PBEsol run on a single Ag adatom on Pt(111) under 1.5% of biaxial tension finished: distance to the nearest Pt atom (at its lowest site) = 2.68 Å, height above the clean surface's outermost atom (at its lowest site) = 2.08 Å, Bader charge (at its lowest site) = 0.27 e, magnitude of its Hirshfeld spin moment (at its lowest site) = 0.00 μB, energy in the hcp hollow less that in the fcc hollow = 0.055 eV